DFT results

[scalar-relativistic LDA] silver–bismuth neutral-atom pair in isolation, lowest electronic state found, classical scattering, repulsive part of the potential, vs. center-of-mass energy (remark: not checked against measurements): transport cross section at 100 eV = 5.77 Å², transport cross section at 300 eV = 3.84 Å², transport cross section at 1000 eV = 2.22 Å², transport cross section at 3000 eV = 1.25 Å²
[r²SCAN with semicore states] a-InGaZnO (In:Ga:Zn = 2:2:1), O atom (bonded to 2 In, 1 Ga and 1 Zn at 1.90 to 2.19 Å), defect-free, melt-quenched sample 5 (remark: such values missed their lab check; a learned potential made the glass): ¹⁷O NMR quadrupolar coupling parameter C_Q = 1.78 MHz
[PBEsol] Pt2Al3 (space group P-3m1), off-center Cl on Al's site, Al site, Wyckoff position 2d (remark: not checked against measurements): relative formation energy of Cl (most stable site = 0) under extreme Pt-rich conditions, at which a native defect forms at no energy cost = 0.00 eV, relative formation energy of Cl (most stable site = 0) under extreme Al-rich conditions, at which a native defect forms at no energy cost = 3.49 eV, relative formation energy of Cl (most stable site = 0) at chemical potentials midway between the two limits = 1.61 eV
[rev-vdW-DF2] BHCl2(ads) on Co(0001) (remark: this method missed its lab check on binding energies): ΔG of adsorption at 200 °C and a pressure of 10 Pa, harmonic adsorbate model = -0.41 eV, ΔG of adsorption at 300 °C and a pressure of 10 Pa, harmonic adsorbate model = -0.16 eV, ΔG of adsorption at 400 °C and a pressure of 10 Pa, harmonic adsorbate model = 0.10 eV
[harmonic transition-state theory on RPBE//rev-vdW-DF2] reaction Ti(CH3CH(CH3)OH)(CH3CH(CH3)O)N* → Ti(CH3CH(CH3)O)N* + CH3CH(CH3)OH* on N/Ti-terminated TiN(100): lg(k_fwd/s⁻¹) at 200 °C = 4.0, lg(k_fwd/s⁻¹) at 300 °C = 5.5, lg(k_fwd/s⁻¹) at 400 °C = 6.5
[harmonic transition-state theory on rev-vdW-DF2] dissociation of adsorbed RhCl(CO)2 into adsorbed Rh(CO)2 and Cl on NH-precovered Rh(111) (4.0 NH per nm²), slab cell with a surface area of 1.01 nm² (remark: this method missed its lab check on clean surfaces' barriers; may be too fast, as any rise to the separated fragments isn't counted): lg(k_fwd/s⁻¹) at 200 °C = 7.2, lg(k_fwd/s⁻¹) at 300 °C = 8.3, lg(k_fwd/s⁻¹) at 400 °C = 9.1, log10 of the reactive uptake coefficient at 300 °C, excluding site blocking by the layer = 0.0
[harmonic transition-state theory on optB88-vdW//rev-vdW-DF2] the reaction SiClOCH(CH3)2* → CH3CH(CH3)O* + SiCl* on Si-terminated C54-TiSi2(111) (remark: the same calculation in rev-vdW-DF2 missed its lab check on barriers): lg(k_fwd/s⁻¹) at 200 °C = 4.4, lg(k_fwd/s⁻¹) at 300 °C = 5.7, lg(k_fwd/s⁻¹) at 400 °C = 6.6, base-10 logarithm of the per-site reverse rate constant in s⁻¹ at 300 °C and unit coverages = 8.8
[ωB97M-V/C-PCM//B3LYP-D4] aqueous cleavage of the Si-N bond of Si(OPO(OH)2)(OH)2-NHSiH3 (a cluster model of nitride in phosphoric acid) by water, associative route in pure H₂O, 3 explicit waters in addition to the reactants (remark: this method missed its lab check): free energy of the pre-reaction complex with respect to the isolated reactants at 25 °C = -20.2 kJ/mol, free energy of the Si–O bond-forming transition state TS1 relative to the isolated reactants at 25 °C = 14.5 kJ/mol, relative free energy ΔG of the adduct IM1 at 25 °C (separated reactants taken as zero) = 14.3 kJ/mol, relative Gibbs energy of the adduct INT2 (25 °C, separated reactants as zero) = -24.3 kJ/mol, relative Gibbs energy of TS3 (Si-N scission, 25 °C, separated reactants = 0) = -9.6 kJ/mol, Gibbs energy ΔG of the post-reactive complex relative to the reactants at infinite separation (25 °C) = -59.2 kJ/mol